Calculations on the gas-phase pre-insertion complex of Al(CH$_{3}$)$_{2}$Cl and SiH$_{2}$ leading to Al(SiH$_{2}$CH$_{3}$)(CH$_{3}$)Cl (singlet spin state) with ωB97X-D3(BJ) yield a relative entropy at 298 K and 1 bar (vs. separated reactants) of -156.0 J/(mol K), an additional inter-reactant Al–H bond distance of 1.80 Å, a Mayer bond order of the additional Al–H bond between the two reactants of 0.35, an additional inter-reactant Cl–Si bond distance of 2.33 Å, a Mayer bond order of the additional Cl–Si bond between the two reactants of 0.65 and a Hirshfeld partial charge summed over the first reactant's atoms of 0.06 e.
Calculations on the loss of Cl⁻ from SiCl(NH$_{3}$) on gas-phase electron attachment to leave neutral Si(NH$_{3}$) with r²SCAN-D4//ωB97X-D3(BJ) (remark: not checked against measurements) yield a thermochemical threshold at 0 K of 0.74 eV.
Calculations on PdSbTe in P213 (r2SCAN structure) with LAK yield a ρλ at constant λ of 20.6 ×10⁻¹⁶ Ω m².
Calculations on CpH adsorbed on Mo(321) with RPBE//rev-vdW-DF2 (remark: the same calculation in rev-vdW-DF2 missed its lab check on binding energies) yield a harmonic free energy of adsorption at 10 Pa and 200 °C of -0.11 eV, a harmonic free energy of adsorption at 10 Pa and 300 °C of 0.16 eV and a harmonic free energy of adsorption at 10 Pa and 400 °C of 0.43 eV.
Calculations on a Se substitutional on O ($\mathrm{Se_{O}}$) in rock-salt MgO (neutral, defect concentration 1 × 10²⁰ cm⁻³) with PBEsol (partly with r²SCAN force constants) + T-matrix and Boltzmann transport (remark: the same calculation in r2SCAN missed its lab check) yield an avg. phonon-defect relaxation rate 1/τ$_{def}$ (f = 2 THz) of 0.86 ns⁻¹, an avg. phonon-defect relaxation rate 1/τ$_{def}$ (f = 3 THz) of 5.2 ns⁻¹, an avg. phonon-defect relaxation rate 1/τ$_{def}$ (f = 4 THz) of 32 ns⁻¹, an avg. phonon-defect relaxation rate 1/τ$_{def}$ (f = 6 THz) of 170 ns⁻¹, an avg. phonon-defect relaxation rate 1/τ$_{def}$ (f = 8 THz) of 170 ns⁻¹ and an avg. phonon-defect relaxation rate 1/τ$_{def}$ (f = 12 THz) of 240 ns⁻¹.
With HSE06, we obtain for interstitial Si in diamond cubic Si in Fd-3m (charge +1, spin 1/2, about C3v symmetry, nucleus: Si with 6 Si at 2.41 to 2.53 Å, part of the defect and with the most spin) (remark: this charge is never the stable one; the isotropic part lacks core polarization) a ²⁹Si Fermi contact term of -83.6 MHz and a ²⁹Si anisotropic HFCC A$_{aniso}$ (A∥ = A$_{iso}$ + 2A_aniso) of -29.7 MHz.
With LAK on r²SCAN geometries, we obtain for a Zn atom (bonded to 4 O; 2.81 Å from the defect) at interstitial H (charge -1; as a hydroxyl; nearest metals Zn at 2.7 Å, In at 2.7 Å, In at 2.8 Å, Zn at 2.8 Å and In at 3.0 Å) in indium zinc oxide (amorphous, 1 In per 1 Zn) (remark: such values missed their lab check; a learned potential made the glass; it may ionize in a larger cell; metals trap two of the electrons, and in HSE06 such forms are almost never as stable as charge +1; includes a lasting rearrangement of the glass) an electric quadrupole interaction constant C_Q(⁶⁷Zn) of 27.8 MHz.
Calculations on the gas-phase reaction Hf(CH3)2Cp2 + Si(OH)2(OSiH3)2 → Hf(OSi(OH)(OSiH3)2)(CH3)Cp2 + CH4 (second reactant: a molecular model of a geminal silanol; surface modeled: silica) with r²SCAN-D4//ωB97X-D3(BJ) (remark: not checked against measurements) yield a reaction enthalpy ΔH$_{r}$ (298 K) of -207.6 kJ/mol.